| formula | case | theory | remark | result |
|---|---|---|---|---|
| clean (0001) facet of Ru | reaction CoCp2 → C10H9Co* + H* (by C-H scission; CoCp2 = bis(cyclopentadienyl)cobalt) at a full inhibitor layer of aniline (bound by aniline → C6H6N* + ½ H2; 1.9 per nm²), less one molecule per cell,, 1.57 nm² cell | r²SCAN+rVV10 | - | Bader charge of the reacting Ru atom at the transition state 0.05 e; Bader charge of the reacting C atom at the transition state -0.28 e; Bader charge of the reacting H atom at the transition state -0.01 e |
| clean (110) facet of W | reaction CHO2* + H2 → HCOOH + H* at a full inhibitor layer of HCOOH (bound by HCOOH → CHO2* + ½ H2; 7.4 per nm²), 1.48 nm² cell, gas at 10 Pa | transition-state theory on r²SCAN+rVV10 | this method missed its lab check on layers' densities and losses; a higher saddle may lie on the way | Arrhenius activation energy of the surface reaction starting from the adsorbed state at 250 °C 0.91 eV; log10 of the attempt frequency for reaction from the adsorbed state in s⁻¹ at 250 °C 11.7; log10(k/s⁻¹) from the adsorbed state at 250 °C 2.9; common logarithm of the rate coefficient for the reverse process (per second) at 250 °C 12.7; lg of the reactive collision probability at the surface at 250 °C -16.3 |
| amorphous Al$_2$O$_3$ film surface with an areal OH density of 7.2/nm² | reaction O-[C4H12NSi]* + MoO2(acac)2 → O-MoO(acac)2(O[C4H12NSi])* (MoO2(acac)2 = bis(acetylacetonato)dioxomolybdenum) at a full inhibitor layer of bis(dimethylamino)dimethylsilane (bound by SiMe2(NMe2)2 + H* → SiC4H12N* + C2H7N; 1.8 per nm²), less one molecule per cell,, 1.11 nm² cell, gas at 10 Pa | transition-state theory on r²SCAN+rVV10 | not checked against measurements; crowded by its periodic images; from a constrained structure, not a true saddle; one patch of a glass that a learned potential made; the slab has a lower form; with estimated vibrations | log10 of the attempt frequency for reaction from the adsorbed state in s⁻¹ at 250 °C 13.1 |
| amorphous HfO$_2$ film surface with an areal OH density of 6.7/nm² | ZrCl4 adsorbed on a full inhibitor layer of (dimethylamino)trimethylsilane (bound by SiMe3(NMe2) + H* → SiC3H9* + C2H7N; 2.5 per nm²), less one molecule per cell,, 1.19 nm² cell | transition-state theory on HSE06-D3(BJ)//r²SCAN+rVV10 | not checked against measurements; one patch of a glass that a learned potential made; with estimated vibrations | molecular desorption activation energy from the local Arrhenius slope at 250 °C 2.46 eV; lg(k$_{des}$/s⁻¹), molecular desorption, T = 150 °C -10.2; lg(k$_{des}$/s⁻¹), molecular desorption, T = 250 °C -4.6; lg(k$_{des}$/s⁻¹), molecular desorption, T = 350 °C -0.8 |
| bare TiN(100) surface | inhibitor layer of (dimethylamino)dimethyl(3,3,3-trifluoropropyl)silane (bound by SiMe2(C2H4CF3)(NMe2) → SiC7H15NF3* + ½ H2), 1.78 nm² cell | rev-vdW-DF2//r²SCAN+rVV10 | r2SCAN+rVV10 missed its lab check on layers' densities and losses; this layer may not form | reaction energy per newly adsorbed molecule as the surface density rises from 0 to 0.6 molecules/nm² -0.78 eV |
| Si0.5Ge0.5(100)-(2×1), with one H on each dimer atom | reaction Si-H* + MoCl5 → Si-MoCl4* + HCl, 1.22 nm² cell | HSE06-D3(BJ)//r²SCAN+rVV10 | not checked against measurements; one random arrangement of the alloy | reaction energy with the products still adsorbed, referenced to the separated reactants -1.11 eV; reaction energy from the separated reactants to the separated products -0.81 eV; energy required to desorb the gaseous product 0.30 eV |
| amorphous SiO2 with 4.1 OH per nm² | reaction AlH3(NMe3) → AlH3* + NMe3 (AlH3(NMe3) = trihydrido(trimethylamine)aluminium), 1.45 nm² cell | rev-vdW-DF2//r²SCAN+rVV10 | r2SCAN+rVV10 missed its lab check on barriers; one patch of a glass that a learned potential made; the saddle may be that of another motion; the slab has a lower form | energy barrier with respect to the adsorbed state 0.90 eV; E$_{TS}$ − E(separated reactants) -0.24 eV |
| amorphous MoO3 with 4.1 OH per nm² (a model of molybdenum's native oxide) | reaction [C4H10O3P]* + Ru(tmm)(CO)3 → [C4H10O3P]Ru(tmm)(CO)2* + CO (Ru(tmm)(CO)3 = tricarbonyl(trimethylenemethane)ruthenium) at a full inhibitor layer of butylphosphonic acid (bound by BuPO3H2 + OH* → PC4H10O3* + H2O; 3.4 per nm²), 1.46 nm² cell, gas at 10 Pa | transition-state theory on r²SCAN+rVV10 | not checked against measurements; an unconfirmed saddle; one patch of a glass that a learned potential made; with estimated vibrations | log10 of the site-normalized net reaction rate in s⁻¹ at 150 °C, with competing channels neglected -17.9; log10 of the site-normalized net reaction rate in s⁻¹ at 250 °C, with competing channels neglected -14.4; log10 of the site-normalized net reaction rate in s⁻¹ at 350 °C, with competing channels neglected -12.0 |
| θ-TaN(0001) with a complete NH layer occupying the sites of the next N layer | reaction N-H* + SiMe3(NMe2) → N-SiMe3* + HNMe2 (SiMe3(NMe2) = (dimethylamino)trimethylsilane), 0.89 nm² cell | RPBE//r²SCAN+rVV10 | r2SCAN+rVV10 missed its lab check on barriers; a structure isn't fully relaxed; its electronic state is in doubt | energy barrier with respect to the adsorbed state 3.65 eV; E$_{TS}$ − E(separated reactants) 4.05 eV |
| a-Si$_3$N$_4$ surface bearing 4.3 NH$_2$ groups and 4.3 NH groups per nm² | reaction N-H* + Ru(EtCp)2 → N-Ru(EtCp)* + EtCpH (Ru(EtCp)2 = bis(ethylcyclopentadienyl)ruthenium) at a full inhibitor layer of 1,2-ethanedithiol (bound by ethanedithiol + NH2* → C2H5S2* + NH3; 3.4 per nm²), less one molecule per cell,, 1.16 nm² cell | rev-vdW-DF2//r²SCAN+rVV10 | not checked against measurements; its edge-sharing tetrahedra may be unusually reactive; one patch of a glass that a learned potential made; the reference layer relaxed to a lower form; the slab has a lower form | reaction energy with the products still adsorbed, referenced to the separated reactants 1.41 eV |
| hexagonal-phase La$_2$O$_3$(0001) hydroxylated to 10.0 OH groups/nm² | reaction O-H* + HfCp(NMe2)3 → O-Hf(C5H5)(NMe2)2* + HNMe2 (HfCp(NMe2)3 = (cyclopentadienyl)tris(dimethylamido)hafnium), 1.20 nm² cell | optB88-vdW//r²SCAN+rVV10 | r2SCAN+rVV10 missed its lab check on barriers; includes a rearrangement of the surface; the slab has a lower form; the surface has many forms, and lower ones may exist | energy barrier with respect to the adsorbed state 0.28 eV |
| clean (110) facet of Mo | reaction MoCl5 → MoCl4* + Cl* at a full inhibitor layer of octylphosphonic acid (bound by OctPO3H2 → PC8H18O3* + ½ H2; 5.9 per nm²), less one molecule per cell,, 1.54 nm² cell, gas at 10 Pa | transition-state theory on rev-vdW-DF2//r²SCAN+rVV10 | not checked against measurements; each molecule is taken to wait as the bound ion; from a constrained structure, not a true saddle; the adsorbed precursor is ionized, so this holds only at about one per cell; the reference layer relaxed to a lower form; the top may be a constrained point on the way into the layer; with estimated vibrations | log10(k/s⁻¹) from the adsorbed state at 400 °C -5.9 |
| Ge(100)-(2×1), with one H on each dimer atom | reaction Si2H6 → SiH3* + SiH3*, 1.28 nm² cell, gas at 10 Pa | transition-state theory on r²SCAN+rVV10 | this method missed its lab check on sticking probabilities; a lower path may exist; with estimated vibrations | log10 of the attempt frequency for reaction from the adsorbed state in s⁻¹ at 250 °C 13.2; log10(k/s⁻¹) from the adsorbed state at 250 °C -11.2 |
| clean (111) facet of Cu | trihydrido(trimethylamine)aluminium adsorbed on a full inhibitor layer of butanethiol (bound by BuSH → C4H9S* + ½ H2; 6.1 per nm²), 1.48 nm² cell | optB88-vdW//r²SCAN+rVV10 | not checked against measurements | molecular adsorption energy (negative if bound) -0.40 eV |
| hydroxylated monoclinic ZrO2(-111), with 4.5 bridging OH per nm², carrying the product of O-H* + MoCp2H2 → O-MoH2(C5H5)* + CpH | H2 adsorbed, 1.33 nm² cell, gas at 10 Pa | transition-state theory on HSE06-D3(BJ)//r²SCAN+rVV10 | not checked against measurements | log₁₀ of the equilibrium fractional surface coverage of the undissociated molecule at 250 °C, reactions excluded -7.8 |
| amorphous WO$_3$ surface bearing 4.1 OH groups per square nanometer, a model of the native oxide on W metal | reaction O-H* + MoO2Cl2 → O-MoO2Cl* + HCl at a full inhibitor layer of 3-hexyne (bound by hexyne + H* → C6H11*; 2.7 per nm²), 1.46 nm² cell | optB88-vdW//r²SCAN+rVV10 | not checked against measurements; one patch of a glass that a learned potential made | reaction energy with the products still adsorbed, referenced to the separated reactants 0.51 eV; reaction energy from the separated reactants to the separated products 0.87 eV |